Calculated properties

[r2SCAN+rVV10] Cm4Po3S4 (C2/m): sizes of spin moments (with spin-orbit coupling, Cm) = 6.50 μB
[r2SCAN meta-GGA] As1 Ca2 Pt6 (C2/m) (remark: metallic, and in good metals electrons carry most of the heat): bulk over shear modulus = 2.95, longitudinal sound speed = 4.04 km/s, transverse sound speed = 1.95 km/s, mean sound speed = 2.19 km/s, Debye temperature = 249 K, minimum lattice thermal conductivity = 0.64 W/(m K)
[r2SCAN meta-GGA] Ga2 Si1 V5 (I4/mcm): largest spin moment within a sphere = 1.52 μB
[r2SCAN meta-GGA] Ti2RhGe2 (P4/mbm): mean Bader charge (Ti) = 1.34 e, mean Bader charge (Rh) = -1.02 e, mean Bader charge (Ge) = -0.83 e
[r2SCAN+U] orthorhombic perovskite NdCoO3: distance to the next valence band = 0.00 eV
[r2SCAN+rVV10] Cl12 La7 Zn1 (R-3): volume = 30 Å³ per atom
[r2SCAN meta-GGA] Al8 Hf1 (I4/mmm): mean Bader basin volume (Hf) = 17.4 Å³, mean Bader basin volume (Al) = 16.5 Å³
[r2SCAN meta-GGA] Cu4 Hf1 Zn5 (P4/mmm): plasma frequency = 6.84 eV, rms Fermi velocity = 8.26 ×10⁵ m/s, resistivity times mean free path = 9.00 ×10⁻¹⁶ Ω m², lowest plasma frequency = 5.98 eV, highest plasma frequency = 7.22 eV, resistivity times mean free path along best axis = 7.91 ×10⁻¹⁶ Ω m²
[r2SCAN meta-GGA] La1 S1 Se1 (P4/nmm): band centre from the Fermi level (filled shells, S 3p) = -3.20 eV
[HSE06 hybrid DFT] Bi1 Ca2 Gd1 O6 (R3): calculated band gap = 3.6 eV
[r2SCAN meta-GGA] Ca2 Ir1 O4 (I4_1/acd): net spin moment (with spin-orbit coupling) = 0.13 μB per formula unit
[r2SCAN+rVV10] Ge1 Se1 Te1 (P2_1/m): wavelength (dip in reflectance) = 460 nm, reflectance (dip in reflectance) = 43 %